Calculated properties

(-111) surface of hydroxylated monoclinic HfO2, 2.3 bridging and 2.3 terminal OH/nm², etch step *Hf + *OH + HF(g) + H2O(g) → *Hf-F + H2O(g) + H2O(g) (HF turning OH into H2O, with H2O as the proton's relay), 1.31 nm² cell by RPBE//r²SCAN+rVV10 (remark: not checked against measurements) -> co-adsorption energy of both molecules before reaction (negative if bound) -1.18 eV, reaction energy (from the separated reactants to the separated products) -0.42 eV, reaction energy (from the separated reactants to the separated products, at the best site found) -0.71 eV, reaction energy (from the separated reactants to the adsorbed products, before desorption) -1.50 eV